First-principles data

## 180° DW on (010) in o-ZrO2 (Pca21), with the tetragonal pattern reversed and the polar layers shifted by half a cell, strained across the polar axis by +1.5% along a and 0% along b
PBEsol results
remark: not checked against measurements
DW energy: 156.4 mJ/m²
coherent domain-wall motion barrier per step, with O kept in its cation tetrahedron: 492.7 mJ/m²
polarization jump across the domain wall, O kept within its cation tetrahedron: 103.1 μC/cm2

## β-Ga2O3 (C2/m) with H on 1.11% of the O sites (6.3×10²⁰ cm⁻³), periodic array of neutral dopants, site beside 3 Ga (1 of them tetrahedral), at the undoped r2SCAN lattice, site symmetry m, no spin-orbit coupling
TASK on r2SCAN geometries results
remark: not checked against measurements; another form is close in energy, and other methods may prefer it
εF − εc: 0.725 eV

## CoSi2 (space group Fm-3m), freestanding 0.92 nm (111) film, 9 atomic layers, both faces Si-terminated and cut 0.77 Å above the next Co layer, 300 K, current along [10-1]
r2SCAN results
remark: not checked against measurements
ballistic conductance per unit width at E − EF = -0.2 eV: 12.6 G₀/nm
ballistic conductance per unit width at E − EF = -0.1 eV: 12.5 G₀/nm
ballistic conductance per unit width at E − EF = +0.1 eV: 10.0 G₀/nm
ballistic conductance per unit width at E − EF = +0.2 eV: 8.00 G₀/nm

## rhodium–mercury neutral-atom pair in isolation, lowest electronic state found, relative to the separate atoms
scalar-relativistic CCSD(T) results
remark: not checked against measurements
interatomic potential energy U(r) at r = 0.4 Å: 8081.8 eV
interatomic potential energy U(r) at r = 1 Å: 286.5 eV
interatomic potential energy U(r) at r = 1.1 Å: 185.4 eV
interatomic potential energy U(r) at r = 1.2 Å: 121.3 eV
interatomic potential energy U(r) at r = 1.3 Å: 79.89 eV
interatomic potential energy U(r) at r = 1.4 Å: 52.34 eV

## As2Ir2La (space group P4/nmm), r2SCAN structure
LAK results
resistivity–mean free path product for transport along a, constant-λ approximation: 18.0 ×10⁻¹⁶ Ω m²
product of bulk resistivity and electron mean free path for current along c, with constant mean free path: 31.3 ×10⁻¹⁶ Ω m²
resistivity-mean free path product ρλ in the constant-λ approximation (from the orientationally averaged conductivity): 20.9 ×10⁻¹⁶ Ω m²

## electron-attachment-induced fragmentation of vapor-phase SF5 into SF4⁻ and neutral F
PBE0-D3(BJ)//ωB97X-D3(BJ) results
remark: not checked against measurements
thermodynamic energy threshold E_thr at 0 K: 0.11 eV

## diamond cubic Si (space group Fd-3m), interstitial Fe, charge +1, spin 3/2, about C3v symmetry, nucleus: Si with 4 Si at 2.35 to 2.36 Å, 4.56 Å from the atom with the most spin, mean of 3 alike
HSE06 results
spin density integrated over the atom's Voronoi cell: 0.005 electrons
s-projected spin magnetization within the atom's PAW sphere: 0.001 electrons
p-orbital spin population in the atom's PAW sphere: 0.003 electrons

## the gas-phase reaction Ru(C6H6)(chd) → Ru(C6H6) + chd, chd: 1,3-cyclohexadiene
PBE0-D3(BJ) results
shortest Ru-C distance to the leaving ligand in the reactant: 2.120 Å
longest ruthenium-carbon distance to the departing ligand in the reactant: 2.149 Å
total Wiberg-Mayer bond index to the leaving ligand: 1.97
total Bader charge of the departing ligand in the reactant complex: -0.41 e
electronic dissociation energy with fragments kept at their geometries in the reactant: 541 kJ mol⁻¹

## Ti substituting for one Ni atom at a depth of 4.2 Å in Al/Ni-terminated NiAl(110)
BEEF-vdW on rescaled rev-vdW-DF2 geometries results
remark: the same calculation in rev-vdW-DF2 missed its lab check on pure metals
Ti_Ni defect formation energy (μ_Ti from solid Ti, μ_Ni from ferromagnetic bulk Ni): 1.58 eV

## Co(CH3N(CH2)CH2CH2N(CH3)CH3) adsorbed on Co/Si-terminated CoSi(100)
optB88-vdW//rev-vdW-DF2 results
remark: the same calculation in rev-vdW-DF2 missed its lab check
formation energy referenced to solid Co and gas-phase CH4, NH3 and H2: 4.43 eV

## amorphous oxide of In and Zn in the atomic ratio 1:2, Zn atom (bonded to 4 O at 1.95 to 1.99 Å), defect-free, quenched sample 2
LAK on r2SCAN geometries results
remark: such values missed their lab check; a learned potential made the glass
C_Q (e²qQ/h) of ⁶⁷Zn: 9.5 MHz

## gaseous FeH2(CO), name: carbonyldihydridoiron
ωB97M-V//ωB97X-D3(BJ) results
remark: not checked against measurements; a ground state's spin is unsure
vertical ionisation energy (VIE): 9.02 eV
IE_ad (rearranged cation structure): 6.46 eV
adiabatic electron affinity: 1.63 eV